Simulation summary

crystal, symmetry, system, method, sum of C atomic spin populations [electrons], sum of In atomic spin populations [electrons], sum of Si atomic spin populations [electrons]
4H-SiC, P63mc, "In on Si's site, 4H polytype, charge 0, spin 1/2, on the hexagonal site of Si, about C1 symmetry", DD-PBE0 on HSE06 geometries, 0.91, 0.04, 0.05